Computed values

Sr3CaS3O (#123) by hybrid DFT (HSE06) -> calculated band gap 3.31 eV
Ba2Ag2SeTeH2 (#99), cell parameters taken from Ba2Ag2SeTeF2 by DFT (r2SCAN) -> lowest optical phonon at the zone centre (negative if imaginary) 40.48 cm⁻¹
SrRuIrS6 (#149) by DFT (PBEsol) -> density of states within about 0.2 eV of the Fermi level 0.542 states/eV per atom
SrAg4Sb2 (R-3m), +1% uniaxial strain along [11-20] by DFT (PBEsol) -> lowest optical phonon at the zone centre (negative if imaginary) 41.62 cm⁻¹